Compound; Theory; Remark; Energy relative to the composition-weighted average of GaN and AlN in their F-43m forms [meV per atom]
CuAu-ordered AlGaN2; DFT-PBEsol; doubtful: it includes the strain energy of another functional's geometry; 1.767